Calculated properties

We ran r2SCAN+rVV10 on PdTcI6 in C2/m and found that its paramagnetic Curie temperature θ$_{p}$ is -117 K.

When Cs2RbTiF6 in P-1, no. 2 is calculated with r2SCAN+U, the paramagnetic Curie temperature θ$_{p}$ is -0.27 K.